First-principles data

DD-PBE0 on HSE06 geometries run on HfZrO4 in Pc, Al on Zr's site next to Ga on Hf's site, polar orthorhombic phase, Hf and Zr in alternate (001) planes, charge -1, spin 1/2, about C1 symmetry, nucleus: O with 2 Zr at 2.01 to 2.24 Å and 1 Hf at 2.13 Å, 2.63 Å from the atom with the most spin (remark: this charge is never the stable one) finished: ¹⁷O Fermi contact term = -11.5 MHz, electron–nuclear dipolar coupling constant T for ¹⁷O (A∥ = A_iso + 2T) = -10.5 MHz, ¹⁷O quadrupolar coupling constant C_Q = 1.62 MHz, local spin population from Voronoi analysis = 0.059 electrons
optB88-vdW on rev-vdW-DF2 geometries run on α-quartz SiO2(0001) with 9.7 geminal silanols per nm², ordered monolayer of the aminosilane C11H19NSi (O-H* + R-SiMe2(NMe2) → O-SiMe2R* + HNMe2, R = benzyl) (remark: not checked against measurements; a small difference, which magnifies errors) finished: ΔE_rxn per additional molecule for a coverage change from 1.95 to 2.44 nm⁻² (exothermic if negative) = -1.4 eV, ΔE_rxn per additional molecule for a coverage change from 2.44 to 3.25 nm⁻² (exothermic if negative) = 0.7 eV
ωB97X-D3(BJ) run on gaseous ZrCl3(hfac), name: trichloro(hexafluoroacetylacetonato)zirconium finished: minimum bond angle θ(Cl–Zr–O) = 88 degrees, ∠(Cl–Zr–O)_max = 164 degrees, ∠O–Zr–O = 75 degrees
r2SCAN+rVV10 run on strontium- and niobium-codoped HfO2, space group Pbcn (No. 60), cation-site fractions 6.25% Sr and 12.5% Nb, zero pressure, one Hf26Nb4Sr2O64 SQS (remark: not checked against measurements) finished: energy relative to the polar o-phase (Pca2_1) = 26.8 meV per formula unit
transition-state theory on r2SCAN+rVV10 run on β-Si3N4(0001) with 6.0 NH2 and 6.0 NH per nm², etch step (*N)2(*NH)Si(OCH3) + HF(g) + H2O(g) → (*N)2SiF(OCH3)···*NH2 + H2O(g) (HF adding across the Si-N back bond (to *NH), with H2O as the proton's relay), 1.50 nm² cell (remark: this method missed its lab check on barriers; the products lie above the transition state) finished: log10 of the rate constant in s⁻¹ for reaction from the adsorbed state at 25 °C = -9.2, log10 of the rate constant in s⁻¹ for reaction from the adsorbed state at 250 °C = 0.1, log10 of the rate constant in s⁻¹ for reaction from the adsorbed state at 600 °C = 5.1
PBEsol on HSE06 geometries run on sapphire (Al2O3), Zn incorporated on the Al sublattice paired with Ga incorporated on the Al sublattice, charge 0, spin 1/2, about C1 symmetry, nucleus: Al with 6 O at 1.83 to 1.98 Å, 1.88 Å from the atom with the most spin (remark: HSE06, which gave the structure, may spread the hole too far) finished: ²⁷Al quadrupolar coupling constant = -2.13 MHz, local spin population from Voronoi analysis = -0.002 electrons
r2SCAN+rVV10 on rescaled r2SCAN geometries run on TiSi in Pnma, S trapped at a vacancy of Ti, S coordination: 1 Si + 4 Ti, off-lattice host Si (remark: not checked against measurements) finished: ZPE-uncorrected E_bind(S_i–vacancy) with attraction taken as positive = 3.13 eV, E_b(S–vacancy) for interstitial S (positive = bound, incl. r²SCAN ZPE) = 3.14 eV
r2SCAN with half a core hole run on In-Ga-Zn oxide (amorphous, 1:1:4 metal atomic ratio), O atom (of a hydroxyl; neighbours Zn at 2.03 Å (which has 5 O), Zn at 2.06 Å (4 O), In at 2.33 Å (6 O); H at 0.997 Å; 1.0 Å from the defect) at interstitial H (charge +1; as a hydroxyl; nearest metals Zn at 2.4 Å, In at 2.5 Å, Zn at 2.5 Å, In at 2.6 Å and Zn at 2.7 Å) (remark: such values missed their lab check; a learned potential made the glass; includes a lasting rearrangement of the glass) finished: O K-edge absorption onset shift relative to the same atom without the defect = 1.94 eV, defect-induced shift of the same atom's O K-edge absorption centroid = 1.20 eV
ωB97M-V//ωB97X-D3(BJ) run on the gas-phase dissociative electron attachment e⁻ + Mn(SiH3)(CO)5 → Mn(CO)5 + SiH3⁻ (remark: not checked against measurements) finished: thermodynamic threshold energy at 0 K = 1.25 eV
optB88-vdW//rev-vdW-DF2 run on reaction Al(Me-amd)I* → Al(Me-amd)* + I* on Al/Cu-terminated θ-CuAl2(101), Me-amd: N,N'-dimethylacetamidinate (remark: the same calculation in rev-vdW-DF2 missed its lab check) finished: energy barrier for the surface reaction from the adsorbed initial state = 0.25 eV
PBEsol ΔSCF on r2SCAN+rVV10 geometries run on bare Si0.5Ge0.5(100), with buckled dimers (p(2×2)), C atom (in C4H10Ga; bonded to 3 H and C; one of 2 alike) of reacted GaEt3 (split into C4H10Ga (on Ge) and C2H5 (on Si)), coverage 0.82 per nm² (remark: not checked against measurements; one random arrangement of the alloy; other products may be lower) finished: BE(C 1s) − BE(C 1s of C bonded to 3 H and C in gaseous GaEt3) = -0.92 eV
r2SCAN-D4/SMD//B3LYP-D4 run on reaction of H3PO4 with the aluminum silicate model compound Al(OH)2(H2O)-OSi(OH)3 to break the Al–O bond under aqueous conditions, plus 3 explicit H2O, etchant conc. 1 M, route beginning with attachment of the incoming group to the metal (remark: this method missed its lab check; the change with temperature is unreliable; the metal has fewer neighbors than in many solids, so may react far more easily than its film; the metal may hold too few waters; ωB97M-V's barriers on metals are below measured ones; forms with a further bridge, which can be much lower, were left out) finished: log10 of the reaction rate per bond in 1/s from the Eyring equation at 80 °C with 1 M etchant = 6.3, log10 of the reaction rate per bond in 1/s from the Eyring equation at 160 °C with 1 M etchant = 7.5
HSE run on bixbyite In2O3 in Ia-3, Ti incorporated on the In sublattice paired with C incorporated on the O sublattice, lowest-energy structure taken separately for each charge (remark: not checked against measurements) finished: relaxation volume at charge +2, Fermi level at the top of the valence band = 0.4 Å^3, relaxation volume in charge state +2 with the Fermi level at the conduction band minimum = 12.3 Å^3
r²SCAN run on polar orthorhombic HfO2 (space group 29) with a cation-site Ti fraction of 12.5%, 0% biaxial strain relative to the polar phase's (001) plane, lowest-energy orientation for this phase, one Hf28Ti4O64 SQS cell (remark: not checked against measurements) finished: shortest pseudocubic lattice parameter = 4.990 Å, intermediate pseudocubic lattice parameter = 5.035 Å, maximum pseudocubic lattice parameter = 5.239 Å
r2SCAN+rVV10 run on polar orthorhombic (Pca21) Hf0.5Zr0.5O2 with Ca on 6.25% of the cation sites and compensating vacancies on 3.12% of the O sites, (001) film at -2% biaxial strain, one quasi-random Hf15Zr15Ca2O62 cell, uniform polarization reversal with the polar and spacer layers swapping roles finished: mean anion displacement between the two polarization states, relative to the cations = 0.530 Å, anion effective charge Z_eff averaged over its displacement = -2.06 e
r2SCAN+rVV10 run on hydroxylated m-HfO2(-111), OH_t = 2.3 nm⁻² and OH_br = 2.3 nm⁻² (t = terminal, br = bridging), reaction O-H* + Cu(dmap)2 → O-Cu(dmap)* + Hdmap (first ligand exchange; dmap = 1-dimethylamino-2-propoxo), 1.31 nm² supercell finished: d(H–O) at the TS (bond formed) = 1.20 Å, d(Cu–O) at the TS (bond formed) = 2.13 Å, transition-state interatomic distance of the O–H bond broken in the reaction = 1.25 Å, transition-state interatomic distance of the Cu–O bond broken in the reaction = 1.95 Å, transition-state interatomic distance of the Cu–N bond broken in the reaction = 2.15 Å, lower bound on the imaginary mode frequency at the first-order saddle point = 880 cm^-1
HSE06 on r2SCAN geometries run on In-Ga-Zn oxide (amorphous, 1:4:1 metal atomic ratio), Ga atom (bonded to 5 O; to 6 O without the defect; 1.99 Å from the defect) at an O vacancy (charge 0; the missing O was bonded to 1 In and 3 Ga; nearest metals Ga at 1.5 Å, Ga at 2.0 Å, Ga at 2.4 Å, In at 2.5 Å and Ga at 3.2 Å) (remark: such values missed their lab check; a learned potential made the glass) finished: ⁷¹Ga NMR quadrupolar coupling parameter C_Q = -14.8 MHz
optB88-vdW//rev-vdW-DF2 run on HCl* → Cl* + H* on Cl-precovered Rh(211) (5.6 Cl atoms/nm²), supercell area of 1.07 nm² (remark: not checked against measurements) finished: ΔE_rxn (species adsorbed separately) = -0.45 eV
r2SCAN+rVV10 run on wurtzite Al0.67Sc0.33N(0001) capacitor with short-circuited Mo(110) electrodes, 8 cation planes thick, ordered alloy with zigzag chains of the rarer cation, bcc Mo strained to fit the film, single domain, with Ga in place of all the outermost cations at its top interface, polarized away from the top interface (remark: not checked against measurements; an interface reacted) finished: bulk-normalized out-of-plane polarization at the film's midplane = 106 %
r2SCAN+rVV10//rev-vdW-DF2 run on reaction TiF4* → TiF3* + F* on Al-terminated γ-TiAl(110) precovered with 6.6 C2H5 per nm², supercell area of 1.37 nm² (remark: the same calculation in rev-vdW-DF2 missed its lab check on clean surfaces' barriers; the surface itself rearranges; the layer rearranges into a higher form than its reference, and a lower one may exist; may include a further rebuilding of the surface; any barrier to entering the layer is left out; the slab's lower magnetic state isn't used) finished: transition-state energy referenced to the vapour-phase reactant = -0.43 eV
LAK on r2SCAN geometries run on a-InZnO (In:Zn = 1:3), Zn atom (bonded to 3 O; to 4 O without the defect; 1.48 Å from the defect) at an O vacancy with one H 3.9 Å away (charge -1; as H on metal; the missing O was bonded to 1 In and 3 Zn; the metals nearest to the vacant site are Zn at 1.5 Å, Zn at 1.7 Å, Zn at 1.8 Å, Zn at 2.6 Å and Zn at 2.9 Å) (remark: such values missed their lab check; a learned potential made the glass; metals trap two of the electrons, and in HSE06 such forms are almost never as stable as charge +1) finished: ⁶⁷Zn C_Q = 14.5 MHz
binary-encounter-Bethe (BEB) theory on G0W0 levels//ωB97X-D3(BJ) run on gaseous IO2, name: iodine dioxide (remark: not checked against measurements) finished: rate coefficient for ionization by electron impact (Maxwell–Boltzmann distribution, k_BT_e = 2 eV) = 1.4e-16 m³/s, rate coefficient for ionization by electron impact (Maxwell–Boltzmann distribution, k_BT_e = 3 eV) = 1.3e-15 m³/s, rate coefficient for ionization by electron impact (Maxwell–Boltzmann distribution, k_BT_e = 5 eV) = 9.1e-15 m³/s, rate coefficient for ionization by electron impact (Maxwell–Boltzmann distribution, k_BT_e = 10 eV) = 5e-14 m³/s
GGA-PBEsol run on (001) face of germanium (2×1 structure, rest of the surface covered with H), band of the antisymmetric deformation of GeH3 bonded to Ge (2 modes per cell) at the reacting site before the step GeH3* → GeH* + H2(g) (at the two atoms of one dimer (Ge-GeH3 and Ge-H)), 2.6 nm² surface cell (remark: not checked against measurements) finished: infrared intensity I_⊥ (per cell, field perpendicular to the surface plane) = 0.6 km/mol
DD-RSH-CAM run on YAG (Y3Al5O12), Li incorporated on the Y sublattice (remark: this charge state isn't settled) finished: Li–O nearest-neighbour bond length for charge +4 = 1.95 Å, Li dopant offset from the lattice site at q = +4 = 0.75 Å